Simulation summary

## YCaSeS [No. 160], (11-20) face, 7.9 Å thick film
HISS results
work function: 2.4 eV

## PtTa [No. 123], (101) face, 18.4 Å thick film
DFT-LDA results
remark: doubtful: it includes the strain energy of another functional's geometry
surface energy: 2.6 J/m²

## Mo11HfGe4 [No. 71], dopants on nearby sites
HSE12 results
density of states within about 0.4 eV of the Fermi level: 0.370 states/eV per atom

## Zn2Au2Sr [No. 129], (100) face, 6.8 Å thick film
GAM results
remark: doubtful: the k-mesh, or the interpolation on it, may be too coarse
density of states within about 0.2 eV of the Fermi level: 0.436 states/eV per atom

## HfAuAl [P-6m2], neutral Au vacancy, 36-atom cell
DFT (PBEsol) results
remark: doubtful
density of states within about 0.4 eV of the Fermi level: 0.541 states/eV per atom

## AgScSrSSe2 [No. 63], (110) face, 3.8 Å thick film
DFT (PBEsol) results
electron affinity: 3.8 eV

## γ-TiAl [P4/mmm], Y substituting for Ti, 1 in 16
r2SCAN+SOC results
density of states within about 0.4 eV of the Fermi level: 0.818 states/eV per atom

## WSi3O8 [Immm]
DFT (PBEsol) results
remark: doubtful: the cell and its end members may not have kept one structure
energy of mixing from SiO2 and WO2 in the P42/mnm structure: 199.0 meV/atom